First-principles data

crystal & symmetry & method & palladium 4d density of states at the Fermi energy per eV per palladium atom & platinum 5d density of states at the Fermi energy per eV per platinum atom \\
\hline
PdPt$_{3}$ & I4/mmm & r2SCAN meta-GGA & 1.18 & 1.42 \\